Calculated properties

r2SCAN molecular dynamics gives the recoil ejection of SiO from the surface of β-Si3N4(10-10) surface, modified from bare by replacing 2 N with 3 O (0.8 nm⁻²) (kick along the outward normal to the group SiO as a whole with ligands that it shared with its neighbours, which has 3 Si-N and 1 O-Si bonds to the surface and whose Si lies 1.21 Å below the highest atom, 1.32 nm² cell at 0 K, one trajectory after a recoil of 14.74 eV) a kinetic energy of SiO along the surface normal at t = 6.9 fs of 11.73 eV, a kinetic energy of SiO along the surface normal at t = 15.03 fs of 6.92 eV, a kinetic energy of SiO along the surface normal at t = 25.76 fs of 3.43 eV, a kinetic energy of SiO along the surface normal at t = 41.68 fs of 1.66 eV, a kinetic energy of SiO along the surface normal at t = 62.26 fs of 1.11 eV and a kinetic energy of SiO along the surface normal at t = 84.2 fs of 1.12 eV.